{"formula": "trigonal Sc6IrTe2", "sg": "No. 157", "case": "Pb_Ir, 1 in 6", "xc": "HSE06", "remark": "doubtful: it includes the strain energy of another functional's geometry", "substitution energy [eV]": 1.62}
{"formula": "MgPb4S2Se3", "sg": "Cm", "case": "Bi substituting for Pb (site 4 of 4), 1 in 12", "xc": "PBEsol", "substitution energy [eV]": 0.86}
{"formula": "α-NbPd3", "case": "In_Nb, 1 in 9", "xc": "rev-vdW-DF2", "remark": "doubtful: it includes the strain energy of another functional's geometry", "substitution energy [eV]": 0.07}
{"formula": "monoclinic Cd2Zn2Se3Te", "sg": "No. 8", "case": "Br_Se (site 1 of 6), 1 in 12", "xc": "LDA", "remark": "doubtful: it includes the strain energy of another functional's geometry", "substitution energy [eV]": 0.66}